Calculated properties

fcc Co, +1.2% (001) biaxial strain / PBE / ρ_calc: 8.829 g cm⁻³ / nearest-neighbor distance averaged over all atoms: 2.492 angstrom / min. Co–1NN distance: 2.492 angstrom / largest Co–ligand distance in the first coordination shell: 2.525 angstrom / lattice strain perpendicular to the (001) planes: -1.448 % [observed: unstrained Co (fcc, Fm-3m): density 8.8 g/cm³ (298 K)]